Computed values

| compound | theory | ν (Hill average) | polycrystalline P-wave velocity [km s⁻¹] | transverse acoustic velocity v_T in polycrystalline form [km s⁻¹] | θ_D from elastic constants [K] |
|---|---|---|---|---|---|
| anti-ReO3 Cu3N | r²SCAN | 0.356 | 5.427 | 2.564 | 360.0 |